We ran HSE06 on BaGeAs$_{2}$O$_{8}$ in C2/m (-3% (001) biaxial strain, out-of-plane dimension fixed) and found that its computed VBM–CBM gap is 5.30 eV.